## Ti3HfCN3 (space group #221), neutral N interstitial (N_i), 32-atom supercell
r2SCAN+SOC results
DOS near E_F (about ±0.4 eV): 0.350 states/eV per atom

## La2ScZrAs4 (space group #10), neutral La-site vacancy (V_La) (site 1 of 2), 32-atom supercell
r2SCAN results
DOS near E_F (about ±0.4 eV): 0.166 states/eV per atom

## Mg7Sc7PSe13 (space group #146)
PBEsol results
DOS near E_F (about ±0.4 eV): 0.501 states/eV per atom

## TaIr (space group #51), W substituting for Ta (W_Ta) (site 1 of 2), 1 out of 12
r2SCAN results
DOS near E_F (about ±0.4 eV): 0.687 states/eV per atom

## Hf2Zr4Nb2CN7 (space group #8), dopants far apart
OFR2 results
DOS near E_F (about ±0.4 eV): 0.360 states/eV per atom

## La2Ag3Cu2 (space group #12)
r2SCAN results
DOS near E_F (about ±0.4 eV): 0.593 states/eV per atom

## La2Rh3PtP4 (space group #21), Au substituting for Rh (Au_Rh) (4-fold site), 1 out of 9
PBEsol results
DOS near E_F (about ±0.4 eV): 0.422 states/eV per atom

## LaNiCu11 (space group P-1), neutral Ni-on-Cu antisite (next to 8 Cu and 2 Ni), 26-atom cell
HSE06 results
DOS near E_F (about ±0.4 eV): 0.287 states/eV per atom

## LaRuAsO (space group #129), Zr substituting for La (Zr_La), doped with 25% zirconium
HISS results
DOS near E_F (about ±0.4 eV): 0.113 states/eV per atom

## Zr3AlC2 MAX phase, Mo substituting for Al (Mo_Al), 1 out of 6
HSE06 results
DOS near E_F (about ±0.4 eV): 0.265 states/eV per atom

## TiW4Si10 (space group #139), Al substituting for Si (Al_Si) (site 5 of 5), doped with 10% aluminum
rVV10+SOC results
DOS near E_F (about ±0.4 eV): 0.305 states/eV per atom

## MnPd2Au (space group #123), Mg substituting for Mn (Mg_Mn), doped with 25% magnesium
HSE06 results
DOS near E_F (about ±0.4 eV): 0.263 states/eV per atom
near-E_F spin polarization: -5.08 %
total magnetic moment per cell: 13.92 μ_B
largest local magnetic moment (spin contribution): 4.531 μ_B

## Ba2AgZn4Ge3 (space group P-4m2), neutral Zn vacancy (site 2 of 3), 40-atom cell
r2SCAN results
DOS near E_F (about ±0.4 eV): 0.334 states/eV per atom

## MgCu2SnSe4 (space group #111), I substituting for Se (I_Se), doped with 12.5% iodine
AM05 results
DOS near E_F (about ±0.4 eV): 0.195 states/eV per atom

## La14InSn (space group #123), neutral La-site vacancy (V_La) (site 4 of 5), 32-atom supercell
TM results
DOS near E_F (about ±0.4 eV): 1.460 states/eV per atom

## W3Al4 (space group #139)
MS-PBEl results
DOS near E_F (about ±0.4 eV): 0.638 states/eV per atom

## MnRhCoGe (space group F-43m), Pt substituting for Rh, 1 in 8
r2SCAN results
DOS near E_F (about ±0.4 eV): 0.268 states/eV per atom
near-E_F spin polarization: 69.83 %
total magnetic moment per cell: 41.26 μ_B
largest local magnetic moment (spin contribution): 3.640 μ_B

## 1T-tantalum disulfide
r2SCAN+rVV10+SOC results
DOS near E_F (about ±0.4 eV): 0.463 states/eV per atom

## ordered TiMn4Al0.5Ga0.5 (space group #115)
PBEsol results
DOS near E_F (about ±0.4 eV): 1.249 states/eV per atom
enthalpy of mixing ΔH_mix from the F-43m end members TiMn4Al and TiMn4Ga: -0.482 meV atom⁻¹

## Nb5Te4 (space group #87), Al substituting for Nb (Al_Nb) (7-fold site), doped with 6.67% aluminum
r2SCAN+SOC results
remark: doubtful: the cells may differ in a second way, such as a distortion that only some of them made, so their differences needn't come from the stated change
DOS near E_F (about ±0.4 eV): 0.504 states/eV per atom

## LaScPd6 (space group P4/mmm), neutral Pd vacancy (next to 8 Pd and 4 Sc), 32-atom cell
OFR2 results
DOS near E_F (about ±0.4 eV): 0.421 states/eV per atom

## Sr2Au2Bi (space group #127)
HISS results
DOS near E_F (about ±0.4 eV): 0.428 states/eV per atom

## RhIn2 (space group #123), Co substituting for Rh (Co_Rh), 1 out of 8
HSE06 results
DOS near E_F (about ±0.4 eV): 0.390 states/eV per atom

## Sc8As4S3 (space group #12)
r2SCAN+SOC results
DOS near E_F (about ±0.4 eV): 0.409 states/eV per atom